Calculated properties

compound  symmetry  theory  spectral extent of optical hyperbolicity [eV]  average interband dielectric loss factor ε″ over the 800–2500 nm band
monoclinic Mg₈IrAg₂  C2/m, monoclinic  DFT-r2SCAN  0.00  46
rhombohedral YPd₄CuAl₂  R-3m, rhombohedral  DFT-r2SCAN  0.00  33